DFT results

Boltzmann equation in PET-MAD, on a structure that the potential relaxed and DFT didn't predicts that Zn2CdK2GeTe6 (space group C2/c) (temperature: 300) has a share of the lattice thermal conductivity that is tunnelling between modes at 300 K by the Boltzmann equation in a learned potential of 53.88 %, a share of the heat-carrying phonons' scattering that is by four-phonon collisions at 300 K by the Boltzmann equation in a learned potential of 15.1 %, a free path beyond which half of the heat is carried at 300 K by the Boltzmann equation in a learned potential of 4.7 nm, a lattice thermal conductivity along a at 300 K by the Boltzmann equation in a learned potential of 0.37 W/(m K), a lattice thermal conductivity along b at 300 K by the Boltzmann equation in a learned potential of 0.29 W/(m K) and a lattice thermal conductivity along c at 300 K by the Boltzmann equation in a learned potential of 0.18 W/(m K).
Boltzmann equation in PET-MAD, on a structure that the potential relaxed and DFT didn't predicts that silver diphosphide (space group P21/c) (temperature: 300) has a share of the lattice thermal conductivity that is tunnelling between modes at 300 K by the Boltzmann equation in a learned potential of 21.00 %, a share of the heat-carrying phonons' scattering that is by four-phonon collisions at 300 K by the Boltzmann equation in a learned potential of 22.0 %, a free path beyond which half of the heat is carried at 300 K by the Boltzmann equation in a learned potential of 2.5 nm, a lattice thermal conductivity along a at 300 K by the Boltzmann equation in a learned potential of 0.57 W/(m K), a lattice thermal conductivity along b at 300 K by the Boltzmann equation in a learned potential of 0.65 W/(m K) and a lattice thermal conductivity along c at 300 K by the Boltzmann equation in a learned potential of 0.90 W/(m K).
Boltzmann equation in PET-MAD, on a structure that the potential relaxed and DFT didn't gives Be2SnGeAs4 (space group I-4) (temperature: 300) a share of the lattice thermal conductivity that is tunnelling between modes at 300 K by the Boltzmann equation in a learned potential of 0.25 %, a share of the heat-carrying phonons' scattering that is by four-phonon collisions at 300 K by the Boltzmann equation in a learned potential of 5.6 %, a free path beyond which half of the heat is carried at 300 K by the Boltzmann equation in a learned potential of 256.7 nm, a lattice thermal conductivity along a at 300 K by the Boltzmann equation in a learned potential of 29.34 W/(m K), a lattice thermal conductivity along b at 300 K by the Boltzmann equation in a learned potential of 29.34 W/(m K) and a lattice thermal conductivity along c at 300 K by the Boltzmann equation in a learned potential of 25.17 W/(m K).
Boltzmann equation in PET-MAD, on a structure that the potential relaxed and DFT didn't predicts that Zr2Co2SnTe (space group P-4m2) (temperature: 300) has a share of the lattice thermal conductivity that is tunnelling between modes at 300 K by the Boltzmann equation in a learned potential of 1.20 %, a share of the heat-carrying phonons' scattering that is by four-phonon collisions at 300 K by the Boltzmann equation in a learned potential of 3.8 %, a free path beyond which half of the heat is carried at 300 K by the Boltzmann equation in a learned potential of 31.4 nm, a lattice thermal conductivity along a at 300 K by the Boltzmann equation in a learned potential of 15.81 W/(m K), a lattice thermal conductivity along b at 300 K by the Boltzmann equation in a learned potential of 15.81 W/(m K) and a lattice thermal conductivity along c at 300 K by the Boltzmann equation in a learned potential of 16.08 W/(m K).